Calculated properties

Within r2SCAN+rVV10, Te-As-In glass (26 at.% As and 12 at.% In, balance Te) (remark: a learned potential made the glass) is found to have a vibrational specific heat (harmonic, T = 100 K) of 0.178 J g⁻¹ K⁻¹, a vibrational specific heat (harmonic, T = 150 K) of 0.200 J g⁻¹ K⁻¹, a vibrational specific heat (harmonic, T = 200 K) of 0.209 J g⁻¹ K⁻¹, a vibrational specific heat (harmonic, T = 250 K) of 0.213 J g⁻¹ K⁻¹, a vibrational specific heat (harmonic, T = 300 K) of 0.216 J g⁻¹ K⁻¹ and a vibrational specific heat (harmonic, T = 400 K) of 0.218 J g⁻¹ K⁻¹.

tantalum hafnium titanium oxide glass (Ta0.74Hf0.2Ti0.06O2.37) was studied in r2SCAN (remark: a learned potential made the glass), where its static dielectric constant ε_0 equals 17.582.

Within r2SCAN+rVV10, titanium hafnium tantalum oxide glass (Ti0.49Hf0.28Ta0.23O2.115) (remark: a learned potential made the glass) is found to have a density ρ of 6.50 g/cm³.

indium tungsten aluminum oxide glass (In0.73W0.17Al0.1O1.755) was studied in r2SCAN+rVV10 (remark: a learned potential made the glass; this method failed its lab check; its conductivities tend to be low), where its κ_AF(100 K) equals 0.381 W/mK, its κ_AF(150 K) equals 0.500 W/mK, its κ_AF(200 K) equals 0.583 W/mK, its κ_AF(250 K) equals 0.640 W/mK, its κ_AF(400 K) equals 0.729 W/mK and its κ_AF(500 K) equals 0.757 W/mK.

Within r2SCAN, Se-Ge-Te-Sb glass (24 at.% Ge, 19 at.% Te and 15 at.% Sb, balance Se) (remark: a learned potential made the glass) is found to have a static dielectric constant ε_0 of 19.229.

Within r2SCAN+rVV10, SiC2.03 glass (ρ = 2.208 g/cm³) (remark: a learned potential made the glass) is found to have a Cahill-Pohl lower limit to the thermal conductivity at 300 K of 1.4 W/mK, a high-T Cahill-Watson-Pohl minimum thermal conductivity of 2.0 W/mK, a compressional wave velocity of 9.29 km/s and a S-wave velocity of 5.50 km/s.

Si-Mg-O glass (cation ratio Si:Mg = 77:23) was studied in r2SCAN+rVV10 (remark: a learned potential made the glass), where its Cahill-Pohl lower limit to the thermal conductivity at 300 K equals 1.0 W/mK, its high-T Cahill-Watson-Pohl minimum thermal conductivity equals 1.2 W/mK, its compressional wave velocity equals 5.86 km/s and its S-wave velocity equals 3.39 km/s.

zirconium silicon hafnium lanthanum oxide glass (Zr0.48Si0.26Hf0.17La0.09O1.955) was studied in r2SCAN+rVV10 (remark: a learned potential made the glass), where its mean Born effective charge of hafnium equals 4.77 e, its mean Born effective charge of lanthanum equals 4.31 e, its mean Born effective charge of oxygen equals -2.31 e, its mean Born effective charge of silicon equals 3.52 e and its mean Born effective charge of zirconium equals 4.95 e.